Computed values

Crystal & Symmetry & Method & Remark & Result \\
\hline
SrLa$_2$O$_4$ & #166 & r²SCAN+rVV10 & - & magnetic moment 0.00 μB/atom \\
CoSc$_9$Al$_2$Ta$_3$Nb$_9$O$_{48}$ & #1 & r²SCAN & the magnetic order is undecided & largest atomic moment 2.89 μB; magnetisation 0.06 T; lead of parallel spins over the best other order -1 meV per magnetic atom \\
K$_2$ZnZrSe$_3$S & #8 & r²SCAN+rVV10 & - & calculated least direct gap 0.85 eV \\
Nd$_3$Cu$_3$Sb$_4$ & #220 & HSE & 4f levels left out & calculated band gap 0.46 eV \\